Simulation summary

In2O3(111) (bixbyite, clean surface), surface O atom (bonded to In, and to Ta of the adsorbate; 1.0 Å above the adsorbate-free surface's top heavy atom) beside reacted TaCl5 (split into Cl4Ta (on In and O) and Cl (on In)), θ = 0.56 nm⁻² | r2SCAN+rVV10 (remark: other products may be lower) | r(O-In): 2.36 angstrom | O–Ta bond length to the adsorbate: 1.77 angstrom